Relaxed structures from a DFT study of Mo(CO)6 adsorbed on hydroxylated β-Ga2O3(010), with 5.8 terminal OH and 5.8 bridging OH per nm²

They can include metastable forms and reference structures, such as a clean host or a free molecule. Learned potentials proposed many of the starting structures, and made any amorphous part.

A slab (C6Ga48H32MoO94), relaxed in r2SCAN+rVV10 with the first 64 atoms held:
181
Lattice="11.595 0 0 -2.9132 11.8541 0 0 0 33" pbc="T T F"
H 0.086 2.013 5
H 5.877 2.017 5.003
H 3.481 5.823 5.08
H 9.279 5.826 5.08
H 0.776 6.104 5.14
H 6.575 6.106 5.142
H 3.143 9.469 5.338
H 8.938 9.467 5.337
O 2.661 6.245 5.365
O 8.458 6.245 5.366
O -0.102 5.953 5.536
O 5.697 5.956 5.538
O 2.764 10.25 5.752
O 8.56 10.249 5.751
O -0.211 1.915 5.909
O 5.583 1.913 5.912
H -0.789 7.461 6.334
H 5.008 7.463 6.335
H 4.661 0.448 6.402
H 10.461 0.448 6.402
H -1.98 11.414 6.382
H 3.818 11.414 6.382
H 4.384 3.201 6.571
H 10.173 3.206 6.567
Ga 0.117 4.928 7.009
Ga 5.914 4.929 7.009
Ga 2.827 6.977 6.999
Ga 8.624 6.977 7
O 1.466 0.061 7.066
O 7.263 0.061 7.067
O -1.32 7.886 7.054
O 4.476 7.888 7.054
O 1.3 11.826 7.138
O 7.098 11.827 7.137
O 1.547 3.789 7.156
O 7.344 3.789 7.156
O 4.306 3.982 7.152
O 10.102 3.982 7.155
O 1.374 8.075 7.207
O 7.172 8.075 7.207
Ga 1.709 9.922 7.244
Ga 7.506 9.922 7.244
Ga 1.116 1.959 7.26
Ga 6.912 1.959 7.261
Ga 2.921 4.041 8.534
Ga 8.717 4.042 8.535
Ga 4.236 1.048 8.644
Ga 10.034 1.049 8.644
O 2.686 2.036 8.598
O 8.483 2.036 8.598
O 0.06 5.902 8.586
O 5.857 5.903 8.587
O 2.857 5.961 8.554
O 8.654 5.961 8.554
Ga -0.029 7.827 8.558
Ga 5.768 7.827 8.558
O 0.17 9.835 8.603
O 5.967 9.835 8.604
Ga -1.381 10.825 8.586
Ga 4.416 10.825 8.587
O 2.834 9.941 8.747
O 8.632 9.941 8.747
O 0.025 1.931 8.768
O 5.823 1.93 8.769
O -1.291 7.877 10.041
O 4.506 7.882 10.04
O 1.544 3.848 10.134
O 7.338 3.853 10.133
O 4.152 3.982 10.05
O 9.948 3.985 10.051
Ga -0.032 4.842 10.076
Ga 5.762 4.848 10.082
Ga 2.9 7.003 10.07
Ga 8.694 7.006 10.068
O 1.328 8.007 10.139
O 7.127 8.016 10.14
O 4.277 0.043 10.184
O 10.072 0.051 10.19
Ga 1.328 1.872 10.218
Ga 7.127 1.876 10.215
Ga 1.544 9.985 10.208
Ga 7.346 9.993 10.213
O -1.402 11.814 10.155
O 4.392 11.82 10.151
O 2.78 2.056 11.648
O 8.573 2.066 11.65
Ga 2.992 4.045 11.572
Ga 8.782 4.056 11.566
O 0.048 5.889 11.591
O 5.843 5.905 11.59
O 2.818 5.961 11.587
O 8.608 5.97 11.588
Ga -0.129 7.806 11.57
Ga 5.67 7.821 11.569
O 0.091 9.794 11.64
O 5.89 9.806 11.646
Ga 4.353 1.058 11.725
Ga 10.153 1.07 11.732
O 0.176 1.926 11.746
O 5.962 1.932 11.744
O 2.704 9.928 11.738
O 8.5 9.944 11.75
Ga -1.478 10.806 11.706
Ga 4.314 10.803 11.692
O 4.292 3.996 13.013
O 10.071 4.01 13.02
O -1.418 7.854 13.02
O 4.373 7.868 13.011
Ga 0.079 4.87 13.114
Ga 5.865 4.903 13.127
Ga 2.797 6.962 13.127
Ga 8.584 6.981 13.123
O 4.29 0.021 13.243
Ga 1.45 1.891 13.239
Ga 7.215 1.906 13.224
O 1.646 3.904 13.176
O 7.423 3.917 13.166
O 1.233 7.938 13.166
O 7.026 7.963 13.168
Ga 1.433 9.946 13.219
Ga 7.232 9.973 13.235
O 4.381 11.83 13.226
O 10.08 0.051 13.263
O -1.418 11.824 13.251
Ga 8.963 4.014 14.524
Ga -0.308 7.845 14.539
Ga 5.474 7.854 14.535
O 0.054 1.987 14.626
O 2.848 2.144 14.595
O 8.576 2.161 14.607
Ga 3.208 4.002 14.551
O 0.064 5.931 14.643
O 0.036 9.696 14.573
O 5.832 9.712 14.606
O 2.826 5.906 14.657
O 8.607 5.92 14.653
O 5.863 5.963 14.65
O 2.752 9.887 14.733
O 8.532 9.904 14.744
Ga 4.26 1.011 14.808
Ga 10.029 1.071 14.815
O 5.903 1.95 14.752
Ga -1.404 10.806 14.799
Ga 4.389 10.82 14.773
H -0.449 5.453 15.34
H 3.365 6.41 15.337
H 9.134 6.423 15.341
H 6.478 1.561 15.448
H 0.266 2.546 15.385
H 5.349 5.46 15.35
H 2.195 10.283 15.445
H 7.998 10.313 15.463
O 10.146 4.096 15.97
O 4.362 4.268 15.99
O -1.398 7.535 16.018
O 4.349 7.6 15.996
H 3.784 8.367 16.137
H 4.916 3.499 16.16
O 10.224 0.039 16.287
O 1.516 11.829 16.287
O 4.386 11.841 16.279
H -1.822 8.322 16.373
O -1.245 11.542 16.434
O 1.458 3.773 16.535
H 0.834 0.061 16.744
H 0.631 11.691 16.67
H 6.45 11.778 16.717
H 9.729 4.334 16.803
O 1.48 8.223 16.828
H 3.546 11.727 16.75
C 1.508 4.516 17.409
C 1.495 7.366 17.588
O 9.945 5.696 18.847
C -0.511 5.776 18.905
Mo 1.534 5.84 18.935
C 3.61 5.847 18.877
O 4.747 5.836 18.858
C 1.579 4.29 20.296
C 1.522 7.215 20.483
O 1.6 3.427 21.041
O 1.504 7.978 21.329

A slab (C6Ga48H32MoO94), relaxed in r2SCAN+rVV10 with the first 64 atoms held:
181
Lattice="11.595 0 0 -2.9132 11.8541 0 0 0 33" pbc="T T F"
H 0.086 2.013 5
H 5.877 2.017 5.003
H 3.481 5.823 5.08
H 9.279 5.826 5.08
H 0.776 6.104 5.14
H 6.575 6.106 5.142
H 3.143 9.469 5.338
H 8.938 9.467 5.337
O 2.661 6.245 5.365
O 8.458 6.245 5.366
O -0.102 5.953 5.536
O 5.697 5.956 5.538
O 2.764 10.25 5.752
O 8.56 10.249 5.751
O -0.211 1.915 5.909
O 5.583 1.913 5.912
H -0.789 7.461 6.334
H 5.008 7.463 6.335
H 4.661 0.448 6.402
H 10.461 0.448 6.402
H -1.98 11.414 6.382
H 3.818 11.414 6.382
H 4.384 3.201 6.571
H 10.173 3.206 6.567
Ga 0.117 4.928 7.009
Ga 5.914 4.929 7.009
Ga 2.827 6.977 6.999
Ga 8.624 6.977 7
O 1.466 0.061 7.066
O 7.263 0.061 7.067
O -1.32 7.886 7.054
O 4.476 7.888 7.054
O 1.3 11.826 7.138
O 7.098 11.827 7.137
O 1.547 3.789 7.156
O 7.344 3.789 7.156
O 4.306 3.982 7.152
O 10.102 3.982 7.155
O 1.374 8.075 7.207
O 7.172 8.075 7.207
Ga 1.709 9.922 7.244
Ga 7.506 9.922 7.244
Ga 1.116 1.959 7.26
Ga 6.912 1.959 7.261
Ga 2.921 4.041 8.534
Ga 8.717 4.042 8.535
Ga 4.236 1.048 8.644
Ga 10.034 1.049 8.644
O 2.686 2.036 8.598
O 8.483 2.036 8.598
O 0.06 5.902 8.586
O 5.857 5.903 8.587
O 2.857 5.961 8.554
O 8.654 5.961 8.554
Ga -0.029 7.827 8.558
Ga 5.768 7.827 8.558
O 0.17 9.835 8.603
O 5.967 9.835 8.604
Ga -1.381 10.825 8.586
Ga 4.416 10.825 8.587
O 2.834 9.941 8.747
O 8.632 9.941 8.747
O 0.025 1.931 8.768
O 5.823 1.93 8.769
O 9.95 3.982 10.049
O -1.292 7.877 10.041
O 4.505 7.88 10.04
O 7.341 3.848 10.135
O 1.542 3.852 10.133
O 4.15 3.983 10.05
Ga -0.035 4.846 10.08
Ga 5.765 4.839 10.072
Ga 2.898 7.002 10.073
Ga 8.695 7.001 10.071
O 1.33 8.011 10.14
O 7.126 8.012 10.139
O 4.275 0.047 10.187
O 10.074 0.046 10.186
Ga 1.329 1.875 10.215
Ga 7.126 1.872 10.221
Ga 1.551 9.99 10.212
Ga 7.343 9.989 10.209
O -1.404 11.819 10.151
O 4.396 11.816 10.157
O 2.776 2.064 11.647
Ga 8.791 4.042 11.57
Ga 2.985 4.053 11.567
O 0.048 5.899 11.591
O 5.846 5.898 11.577
O 2.813 5.968 11.596
O 8.613 5.958 11.588
Ga -0.126 7.813 11.568
Ga 5.668 7.815 11.567
O 0.095 9.795 11.641
O 5.886 9.802 11.645
Ga 4.356 1.07 11.726
Ga 10.149 1.061 11.726
O 0.164 1.934 11.743
O 5.973 1.926 11.746
O 8.576 2.059 11.657
O 2.709 9.935 11.744
O 8.504 9.935 11.741
Ga -1.476 10.801 11.693
Ga 4.317 10.814 11.711
O 4.28 4.009 13.015
O 10.092 3.997 13.011
O -1.419 7.861 13.013
O 4.378 7.85 13.02
Ga 0.075 4.899 13.128
Ga 5.873 4.885 13.097
Ga 2.794 6.961 13.145
Ga 8.595 6.964 13.125
O 4.277 0.028 13.239
O 10.079 0.028 13.249
Ga 1.421 1.904 13.222
O 1.634 3.915 13.171
O 7.432 3.903 13.183
O 1.237 7.948 13.179
O 7.038 7.95 13.155
Ga 1.44 9.958 13.228
Ga 7.235 9.951 13.221
O -1.425 11.829 13.226
Ga 7.227 1.901 13.26
O 4.375 11.832 13.26
Ga 3.181 3.989 14.535
Ga 9.008 4.013 14.542
Ga 5.492 7.85 14.531
Ga -0.318 7.858 14.539
O 2.797 2.142 14.593
O 8.631 2.162 14.62
O 5.893 5.959 14.611
O 0.025 9.715 14.584
O 5.843 9.696 14.584
O 5.852 1.948 14.663
O 0.098 1.958 14.739
O 2.85 5.892 14.683
O 8.625 5.904 14.653
O 0.074 5.959 14.656
O 2.749 9.904 14.722
Ga 4.232 1.021 14.8
Ga 10.047 1.024 14.81
O 8.537 9.888 14.756
Ga -1.415 10.819 14.773
Ga 4.399 10.808 14.803
H 5.75 2.754 15.209
H -0.462 5.455 15.338
H 5.453 5.468 15.344
H 9.144 6.407 15.348
H 0.673 1.602 15.45
H 3.392 6.402 15.357
H 7.984 10.329 15.447
H 2.212 10.262 15.465
O 4.551 4.026 15.846
O 10.152 4.257 15.99
O 4.428 7.533 16.023
O -1.451 7.591 15.995
H 10.709 3.48 16.11
H -2.011 8.353 16.172
O 4.394 0.005 16.284
O -1.411 11.829 16.286
O 7.321 11.836 16.283
H 3.999 8.319 16.375
O 4.581 11.522 16.444
O 1.541 3.856 16.643
H 6.711 0.157 16.72
H -2.259 11.734 16.745
H 0.609 11.742 16.691
H 6.433 11.695 16.663
H 4.286 3.932 16.764
O 1.463 8.211 16.783
C 1.334 4.603 17.495
C 1.302 7.411 17.587
O 9.479 5.981 18.618
C -0.984 5.965 18.709
Mo 1.08 5.943 18.981
C 3.109 5.916 19.254
O 4.243 5.877 19.383
C 0.87 4.414 20.35
C 0.891 7.365 20.476
O 0.764 3.556 21.093
O 0.802 8.156 21.29

A slab (C6Ga48H32MoO94), relaxed in r2SCAN+rVV10 with the first 64 atoms held:
181
Lattice="11.595 0 0 -2.9132 11.8541 0 0 0 33" pbc="T T F"
H 0.086 2.013 5
H 5.877 2.017 5.003
H 3.481 5.823 5.08
H 9.279 5.826 5.08
H 0.776 6.104 5.14
H 6.575 6.106 5.142
H 3.143 9.469 5.338
H 8.938 9.467 5.337
O 2.661 6.245 5.365
O 8.458 6.245 5.366
O -0.102 5.953 5.536
O 5.697 5.956 5.538
O 2.764 10.25 5.752
O 8.56 10.249 5.751
O -0.211 1.915 5.909
O 5.583 1.913 5.912
H -0.789 7.461 6.334
H 5.008 7.463 6.335
H 4.661 0.448 6.402
H 10.461 0.448 6.402
H -1.98 11.414 6.382
H 3.818 11.414 6.382
H 4.384 3.201 6.571
H 10.173 3.206 6.567
Ga 0.117 4.928 7.009
Ga 5.914 4.929 7.009
Ga 2.827 6.977 6.999
Ga 8.624 6.977 7
O 1.466 0.061 7.066
O 7.263 0.061 7.067
O -1.32 7.886 7.054
O 4.476 7.888 7.054
O 1.3 11.826 7.138
O 7.098 11.827 7.137
O 1.547 3.789 7.156
O 7.344 3.789 7.156
O 4.306 3.982 7.152
O 10.102 3.982 7.155
O 1.374 8.075 7.207
O 7.172 8.075 7.207
Ga 1.709 9.922 7.244
Ga 7.506 9.922 7.244
Ga 1.116 1.959 7.26
Ga 6.912 1.959 7.261
Ga 2.921 4.041 8.534
Ga 8.717 4.042 8.535
Ga 4.236 1.048 8.644
Ga 10.034 1.049 8.644
O 2.686 2.036 8.598
O 8.483 2.036 8.598
O 0.06 5.902 8.586
O 5.857 5.903 8.587
O 2.857 5.961 8.554
O 8.654 5.961 8.554
Ga -0.029 7.827 8.558
Ga 5.768 7.827 8.558
O 0.17 9.835 8.603
O 5.967 9.835 8.604
Ga -1.381 10.825 8.586
Ga 4.416 10.825 8.587
O 2.834 9.941 8.747
O 8.632 9.941 8.747
O 0.025 1.931 8.768
O 5.823 1.93 8.769
O -1.291 7.878 10.04
O 4.508 7.878 10.042
O 1.543 3.852 10.135
O 7.341 3.853 10.135
O 4.153 3.985 10.051
O 9.949 3.986 10.053
Ga -0.033 4.848 10.084
Ga 5.765 4.849 10.085
Ga 2.899 7.004 10.069
Ga 8.696 7.003 10.07
O 1.329 8.011 10.14
O 7.126 8.009 10.14
O -1.404 11.82 10.15
O 4.275 0.045 10.185
O 10.073 0.045 10.184
Ga 1.328 1.878 10.216
Ga 7.126 1.878 10.215
Ga 1.546 9.987 10.21
Ga 7.343 9.986 10.208
O 4.392 11.819 10.151
O 2.778 2.062 11.649
O 8.575 2.062 11.645
Ga 2.993 4.053 11.571
Ga 8.79 4.054 11.576
O 0.046 5.896 11.599
O 5.844 5.894 11.602
O 2.815 5.967 11.588
O 8.613 5.968 11.592
Ga -0.13 7.811 11.571
Ga 5.668 7.81 11.575
O 0.091 9.8 11.643
O 5.89 9.8 11.638
Ga 4.354 1.065 11.721
Ga 10.15 1.065 11.721
O 0.168 1.932 11.747
O 5.965 1.933 11.744
O 2.704 9.935 11.744
O 8.502 9.934 11.74
Ga -1.482 10.804 11.692
Ga 4.317 10.803 11.693
O 4.286 3.994 13.018
O 10.082 3.993 13.023
O -1.426 7.87 13.012
O 4.376 7.871 13.016
Ga 0.068 4.888 13.136
Ga 5.87 4.888 13.14
Ga 2.793 6.978 13.123
Ga 8.586 6.975 13.129
O 4.286 0.031 13.244
O 10.09 0.03 13.241
Ga 1.435 1.908 13.227
Ga 7.237 1.907 13.222
O 1.632 3.906 13.172
O 7.433 3.907 13.177
O 1.23 7.958 13.169
O 7.024 7.955 13.173
Ga 1.43 9.954 13.224
Ga 7.224 9.955 13.219
O -1.406 11.832 13.227
O 4.384 11.832 13.225
Ga 3.183 4.02 14.541
Ga -0.328 7.847 14.539
O 8.637 2.145 14.593
O 2.827 2.157 14.609
Ga 8.984 4.007 14.556
O 2.803 5.912 14.639
Ga 5.472 7.859 14.553
O 0.035 9.708 14.603
O 5.82 9.72 14.582
O 0.124 1.952 14.748
O 5.908 1.958 14.72
O 8.608 5.909 14.651
O 0.057 5.956 14.653
O 5.844 5.954 14.663
O 8.543 9.902 14.732
Ga 4.262 1.042 14.792
Ga 10.069 1.032 14.796
O 2.733 9.908 14.759
Ga -1.408 10.818 14.77
Ga 4.382 10.827 14.774
H 3.312 6.411 15.345
H 9.14 6.406 15.34
H -0.454 5.462 15.359
H 5.309 5.462 15.351
H 7.986 10.286 15.448
H 0.69 1.574 15.457
H 6.471 1.65 15.458
H 2.177 10.336 15.454
O 4.278 4.285 16.014
O 10.11 4.291 16.007
O -1.45 7.598 15.997
O 4.316 7.594 15.988
H -2.007 8.366 16.159
H 3.765 8.36 16.178
O 4.406 0.013 16.281
O 10.206 0.001 16.284
H 4.784 3.503 16.254
H 10.608 3.517 16.284
O -1.397 11.836 16.279
O 4.414 11.829 16.291
O 7.224 8.1 16.629
O 7.196 3.719 16.671
H 6.413 11.75 16.681
H 0.617 11.762 16.685
H -2.222 11.719 16.771
H 3.583 11.734 16.778
C 7.188 4.51 17.504
C 7.205 7.327 17.477
Mo 7.173 5.933 18.944
O 3.97 6.013 18.896
C 5.107 5.98 18.902
O -1.219 5.857 18.975
C 9.239 5.889 18.958
C 7.119 4.475 20.408
C 7.18 7.421 20.378
O 7.084 3.66 21.205
O 7.187 8.253 21.157

A slab (C6Ga48H32MoO94), relaxed in r2SCAN+rVV10 with the first 64 atoms held:
181
Lattice="11.595 0 0 -2.9132 11.8541 0 0 0 33" pbc="T T F"
H 0.086 2.013 5
H 5.877 2.017 5.003
H 3.481 5.823 5.08
H 9.279 5.826 5.08
H 0.776 6.104 5.14
H 6.575 6.106 5.142
H 3.143 9.469 5.338
H 8.938 9.467 5.337
O 2.661 6.245 5.365
O 8.458 6.245 5.366
O -0.102 5.953 5.536
O 5.697 5.956 5.538
O 2.764 10.25 5.752
O 8.56 10.249 5.751
O -0.211 1.915 5.909
O 5.583 1.913 5.912
H -0.789 7.461 6.334
H 5.008 7.463 6.335
H 4.661 0.448 6.402
H 10.461 0.448 6.402
H -1.98 11.414 6.382
H 3.818 11.414 6.382
H 4.384 3.201 6.571
H 10.173 3.206 6.567
Ga 0.117 4.928 7.009
Ga 5.914 4.929 7.009
Ga 2.827 6.977 6.999
Ga 8.624 6.977 7
O 1.466 0.061 7.066
O 7.263 0.061 7.067
O -1.32 7.886 7.054
O 4.476 7.888 7.054
O 1.3 11.826 7.138
O 7.098 11.827 7.137
O 1.547 3.789 7.156
O 7.344 3.789 7.156
O 4.306 3.982 7.152
O 10.102 3.982 7.155
O 1.374 8.075 7.207
O 7.172 8.075 7.207
Ga 1.709 9.922 7.244
Ga 7.506 9.922 7.244
Ga 1.116 1.959 7.26
Ga 6.912 1.959 7.261
Ga 2.921 4.041 8.534
Ga 8.717 4.042 8.535
Ga 4.236 1.048 8.644
Ga 10.034 1.049 8.644
O 2.686 2.036 8.598
O 8.483 2.036 8.598
O 0.06 5.902 8.586
O 5.857 5.903 8.587
O 2.857 5.961 8.554
O 8.654 5.961 8.554
Ga -0.029 7.827 8.558
Ga 5.768 7.827 8.558
O 0.17 9.835 8.603
O 5.967 9.835 8.604
Ga -1.381 10.825 8.586
Ga 4.416 10.825 8.587
O 2.834 9.941 8.747
O 8.632 9.941 8.747
O 0.025 1.931 8.768
O 5.823 1.93 8.769
O 9.947 3.981 10.05
O -1.292 7.884 10.039
O 4.506 7.876 10.042
O 7.34 3.849 10.132
O 1.542 3.85 10.133
O 4.151 3.982 10.051
Ga -0.035 4.84 10.071
Ga 5.763 4.843 10.077
Ga 2.896 7.005 10.068
Ga 8.697 7.004 10.072
O 1.329 8.017 10.138
O 7.127 8.008 10.14
O 10.073 0.045 10.186
O 4.275 0.05 10.19
Ga 1.33 1.872 10.219
Ga 7.127 1.871 10.216
Ga 1.547 9.994 10.211
Ga 7.346 9.988 10.211
O -1.404 11.816 10.155
O 4.396 11.814 10.157
Ga 2.984 4.048 11.567
Ga 8.781 4.049 11.565
O 0.044 5.906 11.572
O 5.846 5.891 11.591
O 2.809 5.964 11.586
O 8.615 5.965 11.591
Ga -0.128 7.824 11.566
Ga 5.672 7.807 11.568
O 0.089 9.809 11.647
O 5.891 9.789 11.644
Ga 4.351 1.068 11.733
Ga 10.154 1.063 11.727
O 0.172 1.927 11.74
O 5.968 1.93 11.742
O 2.776 2.066 11.656
O 8.576 2.059 11.651
O 2.704 9.942 11.745
O 8.504 9.931 11.743
Ga -1.484 10.813 11.709
Ga 4.323 10.8 11.705
O 4.274 4.015 13.02
O 10.082 4.012 13.01
O 4.384 7.848 13.019
O -1.42 7.852 13.02
Ga 0.072 4.9 13.094
Ga 5.873 4.873 13.116
Ga 2.791 6.975 13.119
Ga 8.598 6.953 13.141
O 10.067 0.023 13.241
Ga 7.228 1.886 13.229
O 1.625 3.914 13.178
O 7.444 3.915 13.165
O 7.038 7.932 13.179
O 1.234 7.957 13.152
Ga 1.438 9.972 13.229
Ga 7.24 9.952 13.23
O 4.371 11.819 13.248
O 4.28 0.051 13.266
Ga 1.411 1.899 13.255
O -1.432 11.832 13.255
Ga 3.182 4.009 14.532
Ga 8.99 3.986 14.526
Ga 5.495 7.843 14.533
Ga -0.303 7.861 14.528
O 0.028 1.953 14.648
O 5.832 2.024 14.611
O 8.587 2.145 14.61
O 2.785 2.165 14.618
O 0.092 5.965 14.614
O 0.046 9.705 14.587
O 5.833 9.696 14.575
O 2.82 5.922 14.655
O 5.872 5.926 14.652
O 8.651 5.89 14.685
O 2.74 9.884 14.739
O 8.552 9.903 14.725
Ga 10.014 1.008 14.808
Ga 4.229 1.066 14.826
Ga -1.396 10.819 14.805
Ga 4.391 10.802 14.797
H -0.07 2.76 15.192
H 5.347 5.45 15.345
H -0.349 5.478 15.349
H 3.353 6.421 15.337
H 6.173 2.388 15.437
H 9.197 6.4 15.354
H 2.206 10.308 15.451
H 8.014 10.277 15.461
O 10.346 4.037 15.853
O 4.334 4.125 16.002
O -1.369 7.546 16.023
O 4.42 7.544 16.027
O 4.476 0.035 16.291
H -1.81 8.337 16.346
H 3.964 8.332 16.337
O 7.297 11.851 16.29
O -1.214 11.543 16.44
O 4.506 11.571 16.421
O 7.309 3.829 16.626
H 0.896 0.148 16.717
H 0.69 11.733 16.693
H 6.421 11.7 16.684
H 3.631 11.838 16.735
H 10.08 3.871 16.761
H 3.877 4.391 16.805
O 7.312 8.304 16.879
C 7.2 4.59 17.481
C 7.213 7.453 17.635
O 3.899 5.87 18.712
C 5.034 5.922 18.815
Mo 7.084 5.927 18.991
C 9.139 5.876 19.109
O -1.318 5.812 19.151
C 6.963 4.392 20.36
C 6.994 7.315 20.528
O 6.897 3.539 21.113
O 6.948 8.081 21.369
